Calculated properties

Task: estimate the PBEsol result for perovskite CaTiO₃:La,Sc (1 La_Ca + 1 Sc_Ti per 8 f.u.) (single SQS, zero stress, space group P1, pseudocubic axes with a ≤ b ≤ c) (remark: the same calculation in r2SCAN+rVV10 missed its lab check; the perovskite cell's tilts and polarity may come from its cation order; functionals disagree on how polar it is; the cell is polar, so this may be a frozen ferroelectric's response).
Answer: soft-mode frequency (E ∥ a) 53 cm-1, soft phonon frequency for polarization along b 53 cm-1, frequency of the soft mode polarized along c 103 cm-1, soft-mode share of the a-axis lattice permittivity 0.56, proportion of the ionic dielectric response along b arising from the soft phonon 0.12 and relative contribution of the soft mode to the lattice dielectric constant along c 0.23

Task: estimate the RPBE ΔSCF on r²SCAN+rVV10 geometries result for an N atom (bonded to 2 C and Ta; one of 2 alike) of intact adsorbed Ta(NMe2)5 on bare Rh(111) (coverage 1.01 per nm²) (remark: not checked against measurements; at best metastable, as a reacted form is lower; the hole is probably overscreened in this small cell; a charge-transfer final state, so the main line may lie higher).
Answer: core-level N 1s binding-energy shift (relative to N bonded to 2 C and Ta in gaseous Ta(NMe2)5, a mean over 5 such atoms, after adding the adsorbate-free surface's work function) -0.01 eV

Q: What does LDA on r²SCAN+rVV10 geometries give for a free-standing (010) slab of polar orthorhombic (Pca21) HfO₂ with 6 cation layers (Ps ∥ c, 2×1 supercell, clean faces, 1 Ti-for-Hf substitution(s) per 53 Å², located in the middle layers) (remark: not checked against measurements)?
A: The solution energy relative to rutile TiO₂ and monoclinic HfO₂ is 0.127 eV per Ti.

Q: What does DD-PBE0 on HSE06 geometries give for a complex of a tantalum substitutional on hafnium and a nitrogen interstitial defect (Ta_Hf–Nᵢ) in monoclinic HfO₂ in P2₁/c (charge +1, spin 1/2, about C1 symmetry, nucleus: O with 1 N at 1.34 Å, 1 Ta at 2.03 Å and 2 Hf at 2.53 to 2.73 Å, part of the defect, 1.34 Å from the atom with the most spin) (remark: this charge is never the stable one)?
A: The isotropic hyperfine interaction with the oxygen-17 nucleus is -30.5 MHz, the A_dip(¹⁷O) (A∥ = A_iso + 2A_dip) is -62.3 MHz, the ¹⁷O quadrupole coupling constant is -8.64 MHz and the spin-up minus spin-down electron count in the atom's Voronoi cell is 0.337 electrons.

Q: What does r²SCAN on HSE06 geometries give for a complex of a lanthanum substitutional on aluminum and an oxygen interstitial (La_Al–Oᵢ) in sapphire (Al₂O₃) (charge +1, spin 1/2, about C1 symmetry, nucleus: O with 4 Al at 1.86 to 2.02 Å, 2.34 Å from the atom with the most spin)?
A: The ¹⁷O quadrupole coupling constant is 1.57 MHz and the spin-up minus spin-down electron count in the atom's Voronoi cell is 0.107 electrons.

Task: estimate the HISS result for B_Ge at a Ge dangling-bond site backed by three Ge atoms near the Ge(001)/GeO₂ interface (located in Ge, interface 1 at a distance of 0.8 Å) (remark: one site in one model; the same calculation in HSE06 missed its lab check).
Answer: (0/-1) charge transition level above the Ge VBM 0.56 eV

Q: What does scalar-relativistic MP2 give for an isolated pair of neutral Lu and Hg atoms (lowest electronic state found, relative to the separate atoms) (remark: not checked against measurements)?
A: The interaction potential at an internuclear distance of 0.9 Å is 500.4 eV, the interaction potential at an internuclear distance of 1 Å is 305.7 eV, the interaction potential at an internuclear distance of 1.1 Å is 192.0 eV, the interaction potential at an internuclear distance of 1.2 Å is 123.4 eV, the interaction potential at an internuclear distance of 1.3 Å is 80.64 eV and the interaction potential at an internuclear distance of 1.4 Å is 53.40 eV.

Task: estimate the PBEsol ΔSCF on r²SCAN+rVV10 geometries result for a surface Zr atom (bonded to 6 O, and to O of the adsorbate; 1.1 Å below the adsorbate-free surface's top heavy atom) beside the adsorbed product of the step O-Hf(NMe2)3* + H2O → O-Hf(NMe2)2(OH)* + HNMe2 (earlier: Hf(NMe2)4 binds at O-H and loses NMe2 as HNMe2) on hydroxylated monoclinic ZrO₂(001) surface (7.5 bridging OH/nm²) (adsorption density 0.93 nm⁻²) (remark: its lab check passed, but had no case like this; the product may have lower forms; less sure for a transition metal in a compound).
Answer: Zr 3d5/2 chemical shift referenced to the substrate's own Zr 3d5/2 line -0.06 eV

Task: estimate the r2SCAN result for niobium impurity at the CSL Σ5 (310)[001] symmetric tilt boundary in fcc iridium (most stable site, solute coverage of 1 atom per 0.94 nm²).
Answer: smallest Nb-Ir spacing around the Nb solute 2.64 Å, q_Bader of the Nb solute 1.66 e and V_Voronoi of the Nb solute 14.3 Å3

Q: What does BEEF-vdW on rev-vdW-DF2 geometries give for an ordered monolayer of the phosphonic acid C12H27O3P (R-PO(OH)2 → RPO3H* + ½ H2, R = dodecyl) on bare WC(0001), ending in W (remark: this kind of calculation missed its lab check)?
A: The grafting density giving the lowest per-molecule energy (of 3.42, 3.9 and 4.55) is 4.55 molecules/nm².

Q: What does HSE06 give for an iridium substitutional on germanium (IrGe) in rutile GeO₂ (charge 0, spin 1/2, about D2h symmetry, nucleus: Ge with 6 O at 1.88 to 1.91 Å, 3.44 Å from the atom with the most spin, mean of 4 alike)?
A: The ⁷³Ge quadrupolar coupling constant is 15.4 MHz, the quadrupolar asymmetry parameter η_Q is 0.35 and the spin-up minus spin-down electron count in the atom's Voronoi cell is 0.000 electrons.

Q: What does RPBE on rescaled rev-vdW-DF2 geometries give for inward diffusion of N at the Ru(10-11) surface (1.5 N atoms/nm², from its most stable site on the surface to that up to 2.15 Å deep) (remark: the same calculation in rev-vdW-DF2 missed its lab check)?
A: The overall ΔE‡ (no ZPE correction) is 2.22 eV.

Task: estimate the LAK on r²SCAN geometries result for an O atom (bonded to 2 In and 2 Ga at 1.97 to 2.22 Å) in amorphous In-Ga-Zn-O (In:Ga:Zn = 2:3:1) (pristine structure from quench run 5) (remark: such values missed their lab check; a learned potential made the glass).
Answer: ¹⁷O quadrupolar coupling constant C_Q 2.50 MHz

Task: estimate the TASK on r²SCAN geometries result for N-doped CdTe (F-43m, 4.5×10²⁰ cm⁻³, 3.12% of Te sites substituted) (neutral dopant repeated periodically, cell clamped at the dopant-free r2SCAN+rVV10 lattice, SO coupling ignored) (remark: not checked against measurements).
Answer: cell volume times rms matrix element of the dopant potential between valence states separated by 0.48 Å⁻¹ and lying 0.18 eV from the band edge 55 eV Å³

Task: estimate the r2SCAN result for a Ga atom (bonded to 4 O; 3.13 Å from the defect) at interstitial H (charge -1; as a hydroxyl; nearest metals Ga at 2.6 Å, Ga at 2.7 Å, Ga at 2.8 Å, Ga at 2.9 Å and Ga at 3.0 Å) in amorphous In-Ga oxide (In:Ga = 1:5) (remark: such values missed their lab check; a learned potential made the glass; metals trap two of the electrons, and in HSE06 such forms are almost never as stable as charge +1; includes a lasting rearrangement of the glass).
Answer: ⁷¹Ga quadrupole coupling C_Q (eQV_zz/h) 15.3 MHz and η_Q 0.76

Q: What does RPBE on r²SCAN+rVV10 geometries give for one Hf atom on free-standing monolayer 1H-MoSe2 with O in place of one Se of the upper face (remark: the same calculation in r2SCAN+rVV10 missed its lab check; the highest hop lies on one face, not in the crossing)?
A: The energy at the penetration transition state, referenced to the free atom is -1.80 eV and the saddle-point energy for permeation through the sheet, relative to an adatom on the pristine sheet is -0.33 eV.